DFT results

According to r2SCAN, intrinsic part, bands filled at 300 K, PdGeTe4 in P2/m has a collinear spin Hall conductivity from r2SCAN with spins parallel to the spin current of 136 ħ/e S/cm and a σ_SH (r2SCAN) of 55 ħ/e S/cm. At the r2SCAN, intrinsic part, bands filled at 300 K level, Sr2Nb5O9 (strontium niobium oxide) in P4/mmm, tetragonal shows a collinear spin Hall conductivity from r2SCAN with spins parallel to the spin current of 12 ħ/e S/cm and a σ_SH (r2SCAN) of -10 ħ/e S/cm. According to r2SCAN, intrinsic part, bands filled at 300 K, CaLa3Ir8 intermetallic in R3m, rhombohedral has a collinear spin Hall conductivity from r2SCAN with spins parallel to the spin current of 88 ħ/e S/cm and a σ_SH (r2SCAN) of -104 ħ/e S/cm. According to r2SCAN, intrinsic part, bands filled at 300 K, YNi2Al3 intermetallic in P6/mmm, hexagonal has a collinear spin Hall conductivity from r2SCAN with spins parallel to the spin current of 21 ħ/e S/cm and a σ_SH (r2SCAN) of 211 ħ/e S/cm. According to r2SCAN, intrinsic part, bands filled at 300 K, B2 TiTc has a collinear spin Hall conductivity from r2SCAN with spins parallel to the spin current of 0 ħ/e S/cm and a σ_SH (r2SCAN) of -14 ħ/e S/cm. At the r2SCAN, intrinsic part, bands filled at 300 K level, LuPdGa intermetallic in Pnma, orthorhombic (remark: two meshes differ by 25) shows a collinear spin Hall conductivity from r2SCAN with spins parallel to the spin current of 31 ħ/e S/cm. At the r2SCAN, intrinsic part, bands filled at 300 K level, σ-Ta2Al in P42/mnm shows a collinear spin Hall conductivity from r2SCAN with spins parallel to the spin current of 421 ħ/e S/cm and a σ_SH (r2SCAN) of -661 ħ/e S/cm. According to r2SCAN, intrinsic part, bands filled at 300 K, AuGeTe in Pmn2_1, orthorhombic has a collinear spin Hall conductivity from r2SCAN with spins parallel to the spin current of 155 ħ/e S/cm and a σ_SH (r2SCAN) of 95 ħ/e S/cm. According to r2SCAN, intrinsic part, bands filled at 300 K, Pa3B2C4 in Immm, orthorhombic has a collinear spin Hall conductivity from r2SCAN with spins parallel to the spin current of 35 ħ/e S/cm and a σ_SH (r2SCAN) of -10 ħ/e S/cm. According to r2SCAN, intrinsic part, bands filled at 300 K, Ag5Au4Zn2 intermetallic in P2/m, monoclinic has a collinear spin Hall conductivity from r2SCAN with spins parallel to the spin current of 206 ħ/e S/cm and a σ_SH (r2SCAN) of 335 ħ/e S/cm. At the r2SCAN, intrinsic part, bands filled at 300 K level, Ca2Cu3 in Cmcm (remark: two meshes differ by 21) shows a collinear spin Hall conductivity from r2SCAN with spins parallel to the spin current of 42 ħ/e S/cm. According to r2SCAN, intrinsic part, bands filled at 300 K, Hf3SiC in Cmcm, orthorhombic has a collinear spin Hall conductivity from r2SCAN with spins parallel to the spin current of 80 ħ/e S/cm and a σ_SH (r2SCAN) of -158 ħ/e S/cm. At the r2SCAN, intrinsic part, bands filled at 300 K level, ScTe5 (scandium telluride) in Cmcm, orthorhombic (remark: two meshes differ by 40) shows a collinear spin Hall conductivity from r2SCAN with spins parallel to the spin current of 80 ħ/e S/cm. At the r2SCAN, intrinsic part, bands filled at 300 K level, Hf2MoAl3 intermetallic in R-3m, rhombohedral shows a collinear spin Hall conductivity from r2SCAN with spins parallel to the spin current of 47 ħ/e S/cm and a σ_SH (r2SCAN) of -461 ħ/e S/cm. According to r2SCAN, intrinsic part, bands filled at 300 K, SrHg3 in P63/mmc has a collinear spin Hall conductivity from r2SCAN with spins parallel to the spin current of 82 ħ/e S/cm and a σ_SH (r2SCAN) of 563 ħ/e S/cm. According to r2SCAN, intrinsic part, bands filled at 300 K, Hf4BN3 in Pm-3m, cubic has a collinear spin Hall conductivity from r2SCAN with spins parallel to the spin current of 0 ħ/e S/cm and a σ_SH (r2SCAN) of -412 ħ/e S/cm. At the r2SCAN, intrinsic part, bands filled at 300 K level, WNiB2 (tungsten nickel boride) in Pnma, orthorhombic shows a collinear spin Hall conductivity from r2SCAN with spins parallel to the spin current of 59 ħ/e S/cm and a σ_SH (r2SCAN) of -691 ħ/e S/cm. At the r2SCAN, intrinsic part, bands filled at 300 K level, ReRu intermetallic in P-6m2, hexagonal shows a collinear spin Hall conductivity from r2SCAN with spins parallel to the spin current of 230 ħ/e S/cm and a σ_SH (r2SCAN) of -410 ħ/e S/cm. According to r2SCAN, intrinsic part, bands filled at 300 K, Li2ThAu4 intermetallic in I4/mmm, tetragonal has a collinear spin Hall conductivity from r2SCAN with spins parallel to the spin current of 95 ħ/e S/cm and a σ_SH (r2SCAN) of 220 ħ/e S/cm. According to r2SCAN, intrinsic part, bands filled at 300 K, beta-Ta2N has a collinear spin Hall conductivity from r2SCAN with spins parallel to the spin current of 96 ħ/e S/cm and a σ_SH (r2SCAN) of -386 ħ/e S/cm. At the r2SCAN, intrinsic part, bands filled at 300 K level, hexagonal ReB2 in P63/mmc shows a collinear spin Hall conductivity from r2SCAN with spins parallel to the spin current of 64 ħ/e S/cm and a σ_SH (r2SCAN) of 95 ħ/e S/cm. At the r2SCAN, intrinsic part, bands filled at 300 K level, D022 TaAl3 in I4/mmm shows a collinear spin Hall conductivity from r2SCAN with spins parallel to the spin current of 79 ħ/e S/cm and a σ_SH (r2SCAN) of 40 ħ/e S/cm. According to r2SCAN, intrinsic part, bands filled at 300 K, Th3OsPt2 intermetallic in Pnma, orthorhombic has a collinear spin Hall conductivity from r2SCAN with spins parallel to the spin current of 170 ħ/e S/cm and a σ_SH (r2SCAN) of 507 ħ/e S/cm. At the r2SCAN, intrinsic part, bands filled at 300 K level, NbTe5 (niobium telluride) in Cmcm, orthorhombic shows a collinear spin Hall conductivity from r2SCAN with spins parallel to the spin current of 127 ħ/e S/cm and a σ_SH (r2SCAN) of 179 ħ/e S/cm.